DFT results

1. clean (100) surface of TiN, W(CO)6 adsorbed on a full inhibitor layer of butanethiol (bound by BuSH → C4H9S* + ½ H2; 5.6 per nm²), 1.78 nm² cell: r2SCAN+rVV10 (remark: not checked against measurements; its electronic state is in doubt; the reference layer relaxed to a lower form) molecular adsorption energy (negative if bound) -0.32 eV
2. Si replacing Mo at the coincidence heterointerface of the tetragonal polymorph of MoSi2, (110) face, and the N-terminated (111) face of TiN, most stable site, one antisite atom per 0.71 nm², matched at 4:9 surface cells, rotated by 0.1°, TiN strained by 0.9% and 0.6%: DFT-r2SCAN (remark: an idealized interface, with no sites tried inside the TiN) shortest Si-N distance from the antisite atom 1.78 Å, shortest Si-Si distance from the antisite atom 2.33 Å, Bader charge of the Si antisite atom 0.67 e, Hirshfeld magnetic moment of the Si antisite atom 0.00 μB, Voronoi volume of the Si antisite atom 13.9 Å³
3. reaction MoH2Cp2* → MoH2(Cp)* + (Cp)* on Mo(110) precovered with 4.6 NH per nm², 1.75 nm² cell: rev-vdW-DF2 (remark: this method missed its lab check on clean surfaces' barriers) activation barrier from the adsorbed reactant 0.26 eV, energy of the transition state relative to the gas-phase reactant -3.59 eV
4. gas-phase ion-pair formation e⁻ + AlMe2(GeH3) → AlMe(GeH3)⁺ + CH3⁻ + e⁻: r2SCAN-D4//ωB97X-D3(BJ) (remark: not checked against measurements) thermochemical threshold energy at 0 K 9.68 eV
5. CH3OH* → CH3O* + H* on the Al-terminated Al3Ta(110) surface: RPBE//rev-vdW-DF2 (remark: not checked against measurements) reaction energy (each species adsorbed separately) -0.66 eV
6. amorphous indium gallium zinc oxide with an atomic ratio of In:Ga:Zn = 1:3:2, Ga atom (bonded to 4 O; 2.93 Å from the defect) at interstitial H (charge -1; as H on metal; nearest metals Ga at 1.6 Å, Zn at 2.0 Å, Ga at 2.6 Å, Ga at 2.9 Å and Ga at 3.0 Å): HSE06 on r2SCAN geometries (remark: such values missed their lab check; a learned potential made the glass; usually not the lowest form at this charge) quadrupole coupling C_Q of ⁷¹Ga 18.4 MHz
7. indium zinc oxide (amorphous, 1 In per 1 Zn), In atom (with a share of the trapped electrons; neighbours O at 2.17, 2.18, 2.19, 2.49 and 2.53 Å; nearest metal Zn at 2.98 Å; 1.95 Å from the defect) at an O vacancy (charge 0; the missing O was bonded to 2 In and 2 Zn; nearest metals Zn at 1.6 Å, In at 2.0 Å, Zn at 2.1 Å, In at 2.3 Å and Zn at 3.4 Å): HSE06 ΔSCF on r2SCAN geometries (remark: not checked against measurements; a learned potential made the glass; it may ionize in a larger cell) core-level In 3d binding-energy shift (relative to its element's mean in the defect-free film) -0.13 eV
8. Ir in Fm-3m, #225, in shear on (110) along [1-10], other stresses relaxed: RPBE true shear stress (at 1.4% shear strain) 2.38 GPa, true shear stress (at 3.5% shear strain) 6.01 GPa, true shear stress (at 7% shear strain) 11.8 GPa, true shear stress (at 10.5% shear strain) 17.1 GPa
9. Ta in Im-3m, #229, substitutional sodium impurity: RPBE on r2SCAN geometries (remark: not checked against measurements) solution energy (against bulk Na) 3.36 eV
10. amorphous indium gallium zinc oxide with an atomic ratio of In:Ga:Zn = 2:1:1, O atom (bonded to 1 In, 1 Ga and 1 Zn; 3.63 Å from the defect) at an O vacancy (charge +2; the missing O was bonded to 1 In, 1 Ga and 1 Zn; nearest metals Ga at 2.1 Å, Zn at 2.1 Å, In at 2.3 Å, In at 3.7 Å and In at 3.8 Å): DFT-r2SCAN (remark: such values missed their lab check; a learned potential made the glass) quadrupole coupling C_Q of ¹⁷O 4.06 MHz, field-gradient asymmetry η 0.45
11. gas-phase reaction BHCl2 → BCl2 + H: a collision-limit estimate on CCSD(T)//PBE0-D3(BJ) with Lindemann falloff (remark: not checked against measurements) log10 of an upper bound on the rate constant in s⁻¹ (300 °C, in 100 Pa of N2) -27.1
12. OH-terminated α-cristobalite SiO2(101), 4.9 single SiOH/nm², reaction O-Hf(C5H5)(NMe2)2* + iPrOH → O-Hf(C5H5)(NMe2)(OiPr)* + HNMe2 (co-reactant's ligand exchange; following O-H* + HfCp(NMe2)3 → O-Hf(C5H5)(NMe2)2* + HNMe2; the grafted Hf is bonded to one O of the surface), 1.63 nm² cell: HSE06-D3(BJ)//r2SCAN+rVV10 (remark: not checked against measurements) adsorption energy before reaction (negative if bound) -0.95 eV, reaction energy (from the separated reactants to the separated products, at the best site found) -0.88 eV
13. 180° domain boundary on (21-30) in wurtzite Al0.750Y0.250N, an IDB* with a kink every 2½ cells, whose step moves those kinks, one random arrangement of 216 sites: r2SCAN+rVV10 mean bond length of Al (inside a domain) 1.923 Å, mean bond length of Y (inside a domain) 2.225 Å, mean bond length of Al (at the wall) 1.921 Å, mean bond length of Y (at the wall) 2.245 Å
14. polar orthorhombic (Pca21) HfO2 with Si on 6.25% of the cation sites and uncompensated vacancies on 3.12% of the O sites, stress-free, one quasi-random Hf30Si2O62 cell, uniform polarization reversal through the tetragonal structure: DFT (LDA) (remark: not checked against measurements; the tetragonal structure is distorted) switching barrier 76.8 meV per formula unit, energy of the reversed state relative to the start, with the dopants left in place 47.1 meV per formula unit, spontaneous polarization (half the charge switched along c) 50.0 μC/cm²
15. the transition state of the gas-phase abstraction Zn(C2H5)2 + OH → Zn(C2H4)(C2H5) + H2O, doublet path: ωB97X-D3(BJ) magnitude of the imaginary frequency 1286 cm-1, Zn-O distance (additional bond between the two reactants) 1.97 Å, Zn-O Mayer bond order (additional bond between the two reactants) 0.52, total Hirshfeld charge on the first reactant's atoms 0.18 e, net spin population on the first reactant's atoms 0.89
16. dissociation of adsorbed SiH2Br into adsorbed SiHBr and adsorbed H on the Si-terminated (021) surface of C49-TiSi2 (indexed with a < c < b): harmonic transition-state theory on optB88-vdW//rev-vdW-DF2 (remark: the same calculation in rev-vdW-DF2 missed its lab check on barriers; the barrier may be too low, as DFT didn't follow the whole path) log10 of the forward rate constant in s⁻¹ (200 °C) 8.1, log10 of the forward rate constant in s⁻¹ (300 °C) 9.0, log10 of the forward rate constant in s⁻¹ (400 °C) 9.6, log10 of the backward rate constant in s⁻¹ (300 °C, per site at unit coverages) 7.4